- Si dangling bond (backed by two O and one Si) with added Br near the interface of SiO2 on Si0.75Ge0.25(110) strained to Si, 1.4 angstroms inside the SiO2 (amorphous) from interface 1: HISS (remark: one site in one model; the site was built around H, so may be tight; a lower structure may be missing; not checked against measurements) energy released on binding a free Br atom, with the defect in charge state 0 both before and after 3.23 eV, binding energy with respect to free atomic bromine (positive if favorable) for a Fermi level at the Si0.75Ge0.25 valence band edge 2.74 eV, Br removal energy referenced to the free atom at EF = (Ec + Ev)/2 of Si0.75Ge0.25 (positive if bound) 3.23 eV, binding energy with respect to free atomic bromine for a Fermi level at the Si0.75Ge0.25 conduction-band edge (positive means favourable) 3.23 eV